1. tricopper silicide(010) surface (space group Pmmn, no. 59), terminated by half a layer of Cu over CuSi: r²SCAN electron work function 4.59 eV
2. La6Bi2Sb3Se(11-2) surface (space group C2/m, no. 12), terminated by La6Bi2Sb3Se over La6Bi2Sb3Se: r²SCAN+rVV10 electron work function 3.43 eV